Formula	Symmetry	Case	Method	Remark	²⁵Mg isotropic hyperfine coupling constant [MHz]	Magnesium-25 anisotropic HFCC b defined by A∥ = a_iso + 2b [MHz]
4H-SiC	P63mc	Mg on Si's site next to a vacancy of C, 4H polytype, charge +1, spin 1/2, on the hexagonal site of Si and the quasi-cubic site of C, about C1 symmetry, nucleus: Mg with 3 C at 2.08 to 2.21 Å, part of the defect, 2.21 Å from the atom with the most spin	r²SCAN on HSE06 geometries	the isotropic part lacks core polarization	6.26	-3.23
MgO	Fm-3m	N on O's site, charge +1, spin 1, about D3d symmetry, nucleus: Mg with 5 O at 2.01 to 2.10 Å and 1 N at 2.22 Å, 2.22 Å from the atom with the most spin, mean of 6 alike	DD-PBE0 on HSE06 geometries	the isotropic part lacks core polarization	1.68	-0.60
diamond (C)	-	Mg_{C}, charge 0, spin 1, about C3v symmetry, nucleus: Mg with 12 C at 1.83 to 2.56 Å, part of the defect, 1.86 Å from the atom with the most spin	r²SCAN on HSE06 geometries	the isotropic part lacks core polarization	7.68	3.49
InGaZnO4	P2/m	(Mg_{Zn}–Vac_{Zn}) defect complex, Ga and Zn ordered in rows, charge -1, spin 1/2, about C1 symmetry, nucleus: Mg with 5 O at 1.98 to 2.09 Å, part of the defect, 4.02 Å from the atom with the most spin	r²SCAN on HSE06 geometries	this charge is never the stable one; the isotropic part lacks core polarization	0.02	-0.06
beta-Si3N4	-	(Mg_{Si}–Vac_{N}) defect complex, charge -2, spin 1/2, on the N site with 3 Si at a mean 1.73 Å, about Cs symmetry, nucleus: Mg with 3 N at 1.99 to 2.00 Å, part of the defect, 2.72 Å from the atom with the most spin	PBEsol on HSE06 geometries	the isotropic part lacks core polarization	0.19	-1.03
alpha-quartz SiO2	-	(B_{Si}–Mg_{Si}) defect complex, charge -2, spin 1/2, about C1 symmetry, nucleus: Mg with 4 O at 1.87 to 2.00 Å, part of the defect, 2.0 Å from the atom with the most spin	DD-PBE0 on HSE06 geometries	the isotropic part lacks core polarization	2.97	-0.25
monoclinic HfO2	P21/c	Mg_{Hf}, charge -1, spin 1/2, about C1 symmetry, nucleus: Mg with 6 O at 2.02 to 2.25 Å, part of the defect, 2.17 Å from the atom with the most spin	r²SCAN on HSE06 geometries	this charge is never the stable one; the isotropic part lacks core polarization	1.96	-0.19